Computed values

At the RPBE ΔSCF on r2SCAN+rVV10 geometries level, a surface Rh atom (bonded to 9 Rh, and to Cl of the adsorbate; level with the adsorbate-free surface's top heavy atom; one of 5 alike) beside reacted SiMeCl3 (split into CH3Cl2Si (on Rh) and Cl (on Rh)) on bare Rh(111) (coverage 1.01 per nm²) (remark: its lab check passed, but had no case like this; other products may be lower) shows a core-level Rh 3d5/2 binding energy (from the Fermi level, calibrated to one measured line) of 306.85 eV and a core-level Rh 3d5/2 binding-energy shift (relative to the substrate's own line) of -0.37 eV.